Computed values

With r2SCAN, we obtain for Si at the (112̄2)[11̄00] symmetric tilt grain boundary of hcp Ru (site of lowest segregation energy, one solute atom per 0.95 nm²) a nearest Ru neighbour distance from the Si solute of 2.49 Å, a Bader charge of solute Si of 0.38 e and a Si solute Voronoi volume of 13.7 Å^3.
Calculations on silicon on Ru sites in the RuAl(110) / Ta-terminated WC-type TaN(0001) coincidence interface (solute at its lowest-energy site, one per 1.51 nm², with TaN strained 1.6% and -0.5% to fit a 6:10 surface-cell match at 24.7° rotation) with r2SCAN (remark: an idealized interface, with no sites tried inside the TaN; a lower, rearranged form isn't counted) yield a nearest Ru neighbour distance from the Si solute of 2.52 Å, a nearest Al neighbour distance from the Si solute of 2.53 Å, a nearest Ta neighbour distance from the Si solute of 2.58 Å and a Si solute Voronoi volume of 14.8 Å^3.
With r2SCAN, we obtain for Si replacing Al at the coincidence interface between Al₃Sc(111) and Ru(0001) (most stable site, 1 solute atom per 0.87 nm² of interface area, commensurate at 3:13 surface cells, rotation 16.1°, ε(Ru) = 2.7% and 2.7%) (remark: an idealized interface, with no sites tried inside the Ru) a nearest Ru neighbour distance from the Si solute of 2.32 Å, a nearest Al neighbour distance from the Si solute of 2.53 Å, a nearest Sc neighbour distance from the Si solute of 2.78 Å, a Bader charge of solute Si of -0.67 e and a Si solute Voronoi volume of 15.9 Å^3.
With r2SCAN, we obtain for Si substituting for Ru at the Σ5 (310)[001] symmetric tilt grain boundary in RuAl with the CsCl structure (site of lowest segregation energy, one solute atom per 0.84 nm²) a nearest Ru neighbour distance from the Si solute of 2.30 Å, a nearest Al neighbour distance from the Si solute of 2.45 Å, a Bader charge of solute Si of 0.19 e and a Si solute Voronoi volume of 14.6 Å^3.